Calculated properties

optPBE-vdW gives AgCuS2C2O6F6 [R3] an effective mass of electrons of 1.08 m0.